{"formula": "Ru2TaAl", "sg": "P4/mmm, No. 123", "xc": "r²SCAN", "ħω_p (intraband, unscreened) [eV]": 2.43, "lowest principal unscreened plasma frequency [eV]": 1.96, "lowest plasmon energy [eV]": 18.76, "interband threshold energy E_ib [eV]": 0.45, "fraction of incident sunlight absorbed by an opaque specimen [%]": 49, "light transmittance τ_v of a 10 nm layer [%]": 18}
{"formula": "SrNiZn2", "sg": "Cmcm, No. 63", "xc": "r²SCAN", "ħω_p (intraband, unscreened) [eV]": 4.62, "lowest principal unscreened plasma frequency [eV]": 3.12, "lowest plasmon energy [eV]": 10.84, "−ε_1/ε_2 at 633 nm": 0.61, "fraction of incident sunlight absorbed by an opaque specimen [%]": 36, "light transmittance τ_v of a 10 nm layer [%]": 37}